We ran RPBE//r2SCAN+rVV10 on the etch step (*CH2)(*O)2SiF + H2O(g) → (*CH2)(*O)SiF(OH) + *OH (H2O breaking the Si-O back bond; CH2 in place of one of the site's O neighbours) on OH-terminated SiO2(101) (α-cristobalite, single silanols, 4.9 OH nm⁻²) (simulation cell of 1.63 nm²) (remark: not checked against measurements) and found that its adsorption energy before reaction (negative if bound) is -0.34 eV, its reaction energy (from the separated reactants to the product) is 0.34 eV and its reaction energy (from the separated reactants to the product, at the best site found) is 0.26 eV.

When the etch step (*Si)2(*SiF)SiF + HF(g) → (*Si)2SiF2 + *SiHF (HF breaking the Si-Si dimer bond; biaxially strained by +2%) on Si(100)-2×1 with the dangling bond of every dimer atom saturated by one F (simulation cell of 1.23 nm²) is calculated with rev-vdW-DF2//r2SCAN+rVV10 (remark: not checked against measurements), the adsorption energy before reaction (negative if bound) is -0.26 eV and the reaction energy (from the separated reactants to the product) is -1.55 eV.

We ran HSE06-D3(BJ)//r2SCAN+rVV10 on the etch step CH3Cl(g) → CH3 (on 1 O) + Cl (on 2 In) (CH3Cl breaking its C-Cl bond) on In2O3(111) (bixbyite, Ia-3, clean surface) (simulation cell of 1.78 nm²) (remark: not checked against measurements) and found that its adsorption energy before reaction (negative if bound) is -0.80 eV and its reaction energy (from the separated reactants to the product) is -1.94 eV.

When the reaction SiH3CH3(g) → SiH2CH3* + H* (dissociative adsorption) at the two atoms of one dimer (bare Ge and bare Ge) on clean, fully strained Si0.5Ge0.5(001)-2×1, lattice-matched in plane to Si (strain −2.0%) (A = 2.36 nm² per surface cell) is calculated with HSE06-D3(BJ)//r2SCAN+rVV10 (remark: not checked against measurements; one random arrangement of the alloy), the adsorption energy before reaction (negative if bound) is -0.64 eV and the reaction energy (from the separated reactants to the product) is -1.70 eV.

We ran r2SCAN+rVV10 on the reaction N-Hf(NH2)(NMe2)2* + NH3 → N-Hf(NH2)2(NMe2)* + HNMe2 (co-reactant's ligand exchange; following N-H* + Hf(NMe2)4 → N-Hf(NMe2)3* + HNMe2 and then N-Hf(NMe2)3* + NH3 → N-Hf(NH2)(NMe2)2* + HNMe2; the grafted Hf is bonded to one NH and one NH2 of the surface) on β-Si3N4(0001) with 6.0 NH2 and 6.0 NH per nm² (1.50 nm² cell) (remark: not checked against measurements) and found that its adsorption energy before reaction (negative if bound) is -0.59 eV, its reaction energy (from the separated reactants to the separated products) is 0.34 eV, its reaction energy (from the separated reactants to the separated products, at the best site found) is 0.17 eV, its reaction energy (from the separated reactants to the adsorbed products, before desorption) is -0.18 eV and its desorption energy of the gaseous product is 0.52 eV.

We ran r2SCAN+rVV10 on the reaction H2 → H* + H* (dissociative adsorption) on clean (100) surface of TiN (A = 1.16 nm² per surface cell) (remark: not checked against measurements) and found that its adsorption energy before reaction (negative if bound) is -0.17 eV, its reaction energy (from the separated reactants to the product) is 0.59 eV and its reaction energy (from the separated reactants to the product, at the best site found) is 0.35 eV.

When the ligand transfer F* + BCl3 → Cl* + BFCl2, which hands Cl to a top Al atom (originally bonded to 3 O and 3 F) on fluorinated α-Al2O3(0001), with 15.3 F per nm² (1.37 nm² cell) is calculated with rev-vdW-DF2//r2SCAN+rVV10 (remark: not checked against measurements), the adsorption energy before reaction (negative if bound) is -0.26 eV and the reaction energy (from the separated reactants to the separated products, in the surface's lowest form found) is 0.55 eV.

When the ligand transfer O* + SOCl2 → O-SOCl* + Cl*, which hands Cl to a top Hf atom (originally bonded to 6 O) on clean (-111) facet of m-HfO2 (surface area of 1.31 nm² per cell) is calculated with r2SCAN+rVV10 (remark: not checked against measurements), the adsorption energy before reaction (negative if bound) is -1.31 eV.